First-principles data

MgCdZnHgSe4 (Pmm2), 1 + 1 superlattice by DFT (PBEsol) -> theoretical band gap 0.50 eV
Zn2SnGeAs4 (Pc), 2 + 2 superlattice by HSE12 (remark: doubtful: a label or description may not fit the structure that was computed) -> theoretical band gap 1.00 eV
Pd4Ag2AlGa (Pmmm), 1 + 1 superlattice by DFT-LDA -> theoretical band gap 0.00 eV
TaWCo8Cu2 (P-4m2), 2 + 2 superlattice by DFT (r2SCAN) -> energy of formation 0.09 eV/atom
ordered PdAl0.5Ga0.5 (P4/mmm), 3 + 3 superlattice by hybrid DFT (HSE06) -> energy of formation -0.90 eV/atom
Zr2Ti2TeSSe6 (Pm), 1 + 1 superlattice by revTPSS -> density of states within about 0.4 eV of the Fermi level 0.378 states/eV per atom
NiPdAl (P4/mbm), 1 + 1 superlattice by DFT (r2SCAN) -> energy of formation -0.39 eV/atom
BaMgPb (Pnma) by DFT (PBEsol) -> theoretical band gap 0.00 eV
Nb2NiPtGe2 (P21/c), 2 + 2 superlattice by DFT (r2SCAN) -> mean distance from Ni to its 4 nearest neighbours 2.382 Å, mean distance from Pt to its 4 nearest neighbours 2.486 Å
PdCd2Cu2Au2 (Pm), 2 + 2 superlattice by PET-MAD-S 1.6 (machine-learned potential) -> shear modulus (Hill average) 17.91 GPa, Young's modulus (Hill average) 50.78 GPa, Poisson's ratio (Hill average) 0.417, longitudinal speed of sound in a polycrystal 3.274 km/s, transverse speed of sound in a polycrystal 1.234 km/s, elastic Debye temperature 161.5 K
ZrPdGa (P63/mmc) by PET-OMAD-S (machine-learned potential) -> shear modulus (Hill average) 48.12 GPa, Young's modulus (Hill average) 128.5 GPa, elastic constant C11 239.1 GPa, elastic constant C12 102.6 GPa, elastic constant C13 96.54 GPa, elastic constant C33 142.2 GPa
Sr2AgHgBi2 (P3m1), 1 + 1 superlattice by DFT (PBEsol) -> energy of formation -0.59 eV/atom
Zn2VS4 (I-4) by SCAN (remark: doubtful: it includes the strain energy of another functional's geometry) -> energy of formation -0.87 eV/atom
MgCdSc4O2 (R-3m), 1 + 1 superlattice by SevenNet-l3i5 (machine-learned potential) -> shear modulus (Hill average) 49.23 GPa, Young's modulus (Hill average) 130.2 GPa, elastic constant C11 200.8 GPa, elastic constant C12 98.56 GPa, elastic constant C13 75.53 GPa, elastic constant C33 200.8 GPa
PtPdNiGa (Pmmm) by HISS -> net moment 0.24 μB/atom
MgSnSe2 (P4/mmm), 1 + 1 superlattice by hybrid DFT (HSE06) -> density of states within about 0.4 eV of the Fermi level 0.054 states/eV per atom